Calculations on Ca<sub>2</sub>MgPd<sub>3</sub>Sn<sub>4</sub> (P-4m2, no. 115) with DFT-r2SCAN yield a R at λ = 450 nm of 32 %, a R at λ = 550 nm of 57 %, a R at λ = 633 nm of 70 % and a R at λ = 650 nm of 71 %.